Computed values

YIrSi2 (Immm), (103) surface, ending in YSi2 over 2 Si by DFT-r2SCAN => displacement of surface yttrium atoms away from the middle of the slab -0.11 angstrom, displacement of surface silicon atoms away from the middle of the slab -0.17 angstrom
bixbyite In2O3 (Ia-3), C on O's site next to interstitial F by DFT-HSE06 (remark: C_O–F_i(+3) can rearrange into a lower defect; C_O–F_i(+3) may not be converged; C_O(+6) may not be converged; F_i(+1) can rearrange into a lower defect; F_i can rearrange into a lower defect) => binding energy of the complex (Fermi level at the host's own trapped hole's level, positive if bound) -2.20 eV
ordered Cd0.8Zn0.2Te (R3m), H_i by DD-RSH-CAM => E(1-/1+) - E_VBM 1.28 eV, E_CBM - E(1-/1+) 0.70 eV
(1 0 0)-oriented LiCaSb surface (Pnma), top layer Ca, then Li, from the bulk band edges by DFT-HSE06 => ionisation energy 2.12 eV
delta-Ni2Al3 (P-3m1), V_Ni^{×}, Ni-rich growth conditions by DFT-r2SCAN => defect formation energy 2.14 eV
(0 0 1)-oriented ordered CdTe0.75Se0.25 surface (Pmm2), top layer half a layer of Cd, then TeSe, from the bulk band edges by r²SCAN+rVV10 => CBM depth below vacuum 4.38 eV
Cu2CdSnTe3Se (Cm), (110) surface, ending in half a plane of Cd over Te, from the bulk band edges by DFT-HSE06 => CBM depth below vacuum 4.55 eV
BaHfN2 (P4/nmm), N vacancy, site 2c at 0.25 0.25 0.68 by DD-RSH-CAM (remark: further charges may be stable) => E(1+/2+) - E_VBM 1.13 eV, E_CBM - E(1+/2+) 1.48 eV, E(0/1+) - E_VBM 2.61 eV, E_CBM - E(0/1+) 0.00 eV